DFT results

r2SCAN+D4+SOC gives a (010)-oriented surface of HgZn$_2$SSe$_2$ (Cm) (4.0 Å film) an ionization energy of 6.0 eV.
r²SCAN gives a (11$\bar{2}$0)-oriented surface of CsLiSnCl$_6$ (P312) (13.0 Å film) an ionization energy of 6.6 eV.
r²SCAN gives the neutral S$_{\mathrm{Se}}$ defect (site 5 of 5) in a sheet of TiSn$_4$S$_5$Se$_5$ (30-atom cell) (remark: doubtful) an ionization energy of 6.4 eV.
rVV10 predicts that an ultrathin sheet of MgTe (R$\bar{3}$m) (2 layers) has an ionization energy of 5.8 eV.